[DFT-LDA] monoclinic I₂Se₂Zr (C2/m) (remark: doubtful: it includes the strain energy of another functional's geometry): formation energy = -1.14 eV per atom
[hybrid DFT (HSE06)] tetragonal vanadium boride V₃B₂ (P4/mbm), germanium-for-vanadium substitution (12-fold site), on 1 of 18 sublattice sites: substitution energy = 1.40 eV
[hybrid DFT (HSE06)] hexagonal intermetallic CaY₃ (P6₃/mmc), hafnium-for-calcium substitution, on 1 of 6 sublattice sites (remark: doubtful: it includes the strain energy of another functional's geometry): substitution energy = -0.38 eV
[hybrid DFT (HSE06)] Mg3Si2 (P4/mbm), neutral Kr interstitial, 40-atom cell: density of states within about 0.4 eV of the Fermi level = 0.244 states/eV per atom
[DFT (PBEsol)] Hf3TiS5Se3, sheet: lattice constant a = 7.169 Å, lattice constant b = 7.170 Å, height between the outermost atoms = 3.084 Å
[GW (G0W0 from PBEsol)] hexagonal LaH3O3 (P63/m), (0001) surface, 7.6 Å film (remark: doubtful): calculated band gap = 6.58 eV
[DFT-LDA] hafnium zinc carbide Hf₂ZnC, slab model of the (101̄0) surface, thickness ≈ 8 Å, indices referred to the ordered cell: work function = 3.49 eV
[DFT (r2SCAN)] tetragonal intermetallic Ta₄Ir₅ (I4/mmm), copper-for-iridium substitution (next to 6 Ir and 6 Ta), on 1 of 15 sublattice sites: lattice constant a = 8.479 Å, lattice constant c = 3.933 Å, mean distance from the doped site to its 12 nearest neighbours = 2.778 Å, change in volume per atom = -0.371 %
[hybrid DFT (HSE06)] tetragonal zinc aluminum tin nitride ZnAl₆SnN₈ (P4̄2m), lead-for-aluminum substitution (site 3 of 3), on 1 of 12 sublattice sites: calculated gap between filled and empty levels = 0.000 eV
[r²SCAN+rVV10] tetragonal intermetallic PdCuAl₂ (P4/mmm): density of states within about 0.4 eV of the Fermi level = 0.194 states/eV per atom
[vdW-DF2] monoclinic lead tin selenide Pb₆SnSe₇ (C2/m): calculated widest gap near the Fermi level = 0.300 eV, calculated gap between filled and empty levels = 0.300 eV
[DFT (r2SCAN)] tetragonal intermetallic Zr₂Zn₃ (P4/mbm), (100)-oriented surface, 9.7 Å thick film: mean distance to the nearest neighbour = 2.619 Å, distance between the film's outermost nuclei = 8.509 Å, shortest distance between two atoms = 2.460 Å
[PET-OMat-S (machine-learned potential)] tetragonal intermetallic MoSn₅ (I4/mcm): bulk modulus = 74 GPa
[mBEEF] rhombohedral lithium strontium niobium oxide LiSr₃NbO₆ (R3̄c), platinum-for-lithium substitution, on 1 of 4 sublattice sites (remark: doubtful: it includes the strain energy of another functional's geometry): substitution energy = 4.85 eV
[MGGAC] monoclinic GeO₈SrV₂ (C2/m), (100)-oriented surface, 4.2 Å thick film: ionization potential = 6.95 eV
[hybrid DFT (HSE06)] Y6ScAlN8 (R-3m), neutral Y vacancy (site 3 of 3), 48-atom cell (remark: doubtful: the moment doesn't fit the electron count, so bands are partly filled on this k-mesh): calculated widest gap near the Fermi level = 0.373 eV, calculated gap between filled and empty levels = 0.000 eV, net spin moment of the cell = 2 μB, largest spin moment on one atom = 0.588 μB
[DFT (r2SCAN)] monoclinic intermetallic V₂Mo₅ (C2/m), (001)-oriented surface, 6.8 Å thick film: mean distance to the nearest neighbour = 2.536 Å, distance between the film's outermost nuclei = 5.562 Å, shortest distance between two atoms = 2.476 Å
[HSE06+D3] trigonal ordered GaTe₀.₅S₀.₅ (P3̄m1), atomically thin sheet, 1-layer: calculated band gap = 1.72 eV
[BEEF-vdW] tetragonal intermetallic Sc₅CoAg₄ (P4/mmm), (110)-oriented surface, 9.2 Å thick film: work function = 3.70 eV
[MS-PBEl] tetragonal intermetallic NiCu₂Al (I4̄m2), (100)-oriented surface, 3.6 Å thick film: density of states within about 0.2 eV of the Fermi level = 0.547 states/eV per atom
[r²SCAN+rVV10] tetragonal intermetallic CdSnBi₂ (I4̄2d): density of states within about 0.4 eV of the Fermi level = 0.141 states/eV per atom
[DFT (r2SCAN)] orthorhombic AsBaBiCaCd (Cmc2₁), (100)-oriented surface, 4.6 Å thick film: mean distance to the nearest neighbour = 2.807 Å, distance between the film's outermost nuclei = 6.570 Å, shortest distance between two atoms = 2.597 Å
[BEEF-vdW] tetragonal titanium palladium germanide Ti₂PdGe₂ (P4/mbm): calculated band gap = 0.00 eV
[DFT (r2SCAN)] hexagonal hafnium mononitride (HfN) (P6₃/mmc), (101̄0)-oriented surface, 5.4 Å thick film: surface energy = 2.12 J/m²